Simulation summary

## LaAuAl5Ga (space group P4mm)
WC results
remark: doubtful: it includes the strain energy of another functional's geometry
ΔE_mix vs. P4/mmm LaAuGa6 and P4/mmm LaAuAl6: -52.97 meV atom⁻¹